| Formula | Space group | Case | Functional | Remark | Result | experimental value |
|---|---|---|---|---|---|---|
| Bi in Si(001) at +1.5% strain under Br at Δμ = −0.4 eV | - | - | r2SCAN | - | surface energy γ 0.711 J/m²; chemical potential at which the surface clears -1.10 eV; distance to the nearest phase transition 0.68 eV; energy change on segregation -2.05 eV | - |
| intermetallic LaZrSn | P4/nmm, No. 129 | (001) facet | PBE | - | surface energy σ 0.44 J/m² | - |
| thallium-doped SnO with a dopant concentration of 10^19.7 cm⁻³, grown at 250 °C and anion share 1 | - | - | VASP (PBEsol with hybrid band edges) | - | base-10 logarithm of the hole concentration per cm³ 19.61; base-10 logarithm of the compensating charge per cubic centimeter 14.34 | - |
| LiSc2CCl2 | P-3m1, No. 164 | - | r2SCAN | - | calculated band gap Eg 0.00 eV | - |
| zinc-doped CuI with a dopant concentration of 10^16 cm⁻³, grown at 225 °C and anion share 0.7 | - | - | VASP (PBEsol with hybrid band edges) | - | base-10 logarithm of the hole concentration per cm³ 18.65; acceptor depth 0.150 eV | - |
| Ba2AsI | R-3m, No. 166 | - | r2SCAN | - | formation energy -1.76 eV atom⁻¹ | - |
| intermetallic SmLu2Pd2 | R-3, No. 148 | species: H2 O2 | r2SCAN | - | energy released on H2 uptake 2.30 eV per molecule; gravimetric H2 uptake in the first step 0.28 %; energy released on O2 uptake 12.75 eV per molecule; gravimetric O2 uptake in the first step 0.6 % | - |
| ThCr2Si2-type SrCo2Si2 | - | (001) facet, spin-unpolarized | r2SCAN | - | vacuum work function 1.72 eV | - |
| LaRh6Ge4 | P-6m2 | - | r2SCAN | - | formation energy -0.79 eV atom⁻¹ | - |
| palladium phosphide (Pd9P) | Cm, No. 8 | (010) facet | r2SCAN | - | surface energy σ 1.51 J/m² | - |
| Mg2Zr | I4/mmm | - | r2SCAN | the magnetic order is undecided | largest site-resolved magnetic moment 0.56 Bohr magnetons; Js 0.00 T; modulus of the electron spin polarization P(EF) 0.0 %; FM stabilisation energy against the most favourable competing order -2 meV per magnetic atom | - |
| B2 RuGa | Pm-3m, No. 221 | (110) facet | r2SCAN | - | vacuum work function 4.73 eV | - |
| KLiSi2O5 | P2_1, No. 4 | - | r2SCAN | - | formation energy -2.80 eV atom⁻¹ | - |
| α-Li2O | - | - | r2SCAN | - | density 2.08 g/cm3; E_coh per atom 3.98 eV atom⁻¹ | density 2.013 g/cm³ (CaF2 type), cohesive energy 1168 kJ/mol (atomization energy of the solid, per formula unit) |
| lanthanum nickel germanide (LaNiGe3) | I4mm, No. 107 | - | r²SCAN, harmonic | - | r2SCAN frequency of the lowest optical mode at Γ (negative values denote imaginary frequencies) 102 1/cm; maximum Γ-point phonon frequency ω_max (r²SCAN, no non-analytic term correction) 242 1/cm; ω_min at cell-doubling q-points (r2SCAN, negative if imaginary) 68 1/cm; softest unstable phonon frequency calculated with the r2SCAN functional (negative, or 0 if there is none) 0 1/cm; r²SCAN maximum phonon frequency ω_max 251 1/cm; centre of gravity of the r²SCAN vibrational density of states 150 1/cm | - |
| HfO2: polar orthorhombic HfO2 with 2 H added, in charge state +2, structure 91e0e6 | - | - | Our DFT code (PBEsol) | - | ΔE vs. initial structure -0.64 eV | - |
| NpO3 | P4/mmm | - | r2SCAN | - | formation energy -2.72 eV atom⁻¹ | - |
| calcium aluminum silicide (CaAl2Si2) | P-3m1, No. 164 | - | r2SCAN | - | magnetic moment per atom 0.00 μB/atom | - |
| thallium actinium thorium nitride (TlAcThN2) | I4mm, No. 107 | - | r2SCAN | - | density 9.31 g/cm3; ΔE vs. competing phases 82 meV/atom; E_coh per atom 5.45 eV atom⁻¹; DOS at the Fermi level 0.11 per eV per atom | - |
| thallium silver gold telluride (TlAg2AuTe2) | C2/m, No. 12 | - | r²SCAN+rVV10 | - | formation energy -0.13 eV atom⁻¹ | - |
| Ba2Ni3N2 | Cmce | - | r²SCAN+rVV10 | - | magnetic moment per atom 0.17 μB/atom | - |
| Ge, doped with 10^18.5 cm⁻³ B, grown at 900 °C | - | - | Our DFT code (r²SCAN) | - | base-10 logarithm of the hole concentration per cm³ 18.56; acceptor depth 0.00697 eV; solid solubility as log10(atoms/cm³) 18.97 | - |
| MnP-type WP | Pnma | - | PBE | - | formation energy -0.39 eV atom⁻¹ | - |
| Hf2N2S | Immm | (001) surface | r²SCAN+rVV10 | may be polar | surface energy σ 2.71 J/m² | - |
| intermetallic IrBe | Cmcm, No. 63 | - | PBE | - | density 15.19 g/cm3; ΔE vs. competing phases 78 meV/atom; E_coh per atom 6.01 eV atom⁻¹; DOS at the Fermi level 0.58 per eV per atom | - |
| strontium palladium arsenide (Sr3Pd2As2) | Immm, No. 71 | (001) facet | r2SCAN | - | surface energy σ 0.42 J/m² | - |
| sodium calcium arsenide (NaCaAs) | P4/nmm, No. 129 | - | r2SCAN | - | formation energy -1.02 eV atom⁻¹ | - |
| lithium nickel fluoride (LiNiF4) | C2/m, No. 12 | - | r2SCAN | - | largest site-resolved magnetic moment 0.87 Bohr magnetons; Js 0.00 T; FM stabilisation energy against the most favourable competing order -6 meV per magnetic atom | - |
| hexagonal close-packed Pb | - | (10-10) facet | PBE | - | vacuum work function 3.75 eV | Pb (Fm-3m): work function 4.14 eV (photoelectric) |
| BaPb | Cmcm | - | PBE | - | volume per atom 42.5 A^3/atom | - |
| zinc hafnium titanium nitride (Zn2HfTiN4) | Pm, No. 6 | - | HSE06+D3 | - | formation energy -1.05 eV atom⁻¹ | - |
| GaSe doped to 10^17.9 cm⁻³ with zinc and grown at 900 °C in 10^0 bar of hydrogen with the anion chemical potential a fraction 1 of the way from the anion-poor to the anion-rich limit | - | - | VASP (PBEsol with hybrid band edges) | in holes, at the solubility limit | log10 of the doping limit per cubic centimeter 15.69 | - |